Calculated properties

[r2SCAN-D4//ωB97X-D3(BJ)] the gas-phase addition Mo((CH3)3CN)2Cl2 + BCl3 → Mo(BCl2NC(CH3)3)((CH3)3CN)Cl3 (remark: not checked against measurements): reaction enthalpy at 298 K = -64.3 kJ/mol
[PW6B95-D3(BJ)//ωB97X-D3(BJ)] the gas-phase insertion Si(CH3)4 + GeH2 → CH3GeH2Si(CH3)2CH3: reaction enthalpy at 298 K = -149.4 kJ/mol
[ωB97M-V//ωB97X-D3(BJ)] gas-phase ligand exchange SiH(N(CH3)2)3 + AlCl3 → SiHCl(N(CH3)2)2 + Al(N(CH3)2)Cl2 (remark: not checked against measurements): reaction enthalpy at 298 K = 9.9 kJ/mol, Gibbs energy of reaction at 100 °C and 1 bar = 3.0 kJ/mol, Gibbs energy of reaction at 200 °C and 1 bar = 1.1 kJ/mol, Gibbs energy of reaction at 300 °C and 1 bar = -0.7 kJ/mol, Gibbs energy of reaction at 400 °C and 1 bar = -2.5 kJ/mol
[CCSD(T)//ωB97X-D3(BJ)] gas-phase reaction In(CH3O)2Cl + CH3OH → In(CH3O)3 + HCl: reaction enthalpy at 298 K = 87.5 kJ/mol
[PBE0-D3(BJ)//ωB97X-D3(BJ)] gas-phase reaction HfCl4 + B(OH)(OSiH3)2 → Hf(OB(OSiH3)2)Cl3 + HCl, second reactant: a molecular model of boron's hydroxyl; surface modeled: silica (remark: not checked against measurements; the new group bends back onto the metal, which a surface may not allow): reaction enthalpy at 298 K = 4.7 kJ/mol
[ωB97M-V//ωB97X-D3(BJ)] the gas-phase abstraction GaF3 + SiCl3 → GaF2 + SiCl3F: reaction enthalpy at 298 K = -142.8 kJ/mol, Gibbs energy of reaction at 100 °C and 1 bar = -142.1 kJ/mol, Gibbs energy of reaction at 200 °C and 1 bar = -141.9 kJ/mol, Gibbs energy of reaction at 300 °C and 1 bar = -141.7 kJ/mol, Gibbs energy of reaction at 400 °C and 1 bar = -141.4 kJ/mol
[PW6B95-D3(BJ)//ωB97X-D3(BJ)] gas-phase reaction ReF6 + HI → ReF5I + HF (remark: the same calculation in ωB97M-V missed its lab check on transition metals' reaction enthalpies; strong spin-orbit coupling is left out): reaction enthalpy at 298 K = 2.2 kJ/mol
[ωB97M-V//ωB97X-D3(BJ)] gas-phase oxidative addition CuCp + SiH2Cl2 → Cu(SiH2Cl)CpCl (remark: this method missed its lab check on transition metals' reaction enthalpies; a species has a lower, rearranged form; the bond is only partly broken in the product): reaction enthalpy at 298 K = -29.9 kJ/mol, Gibbs energy of reaction at 100 °C and 1 bar = 28.5 kJ/mol, Gibbs energy of reaction at 200 °C and 1 bar = 45.3 kJ/mol, Gibbs energy of reaction at 300 °C and 1 bar = 62.0 kJ/mol, Gibbs energy of reaction at 400 °C and 1 bar = 78.7 kJ/mol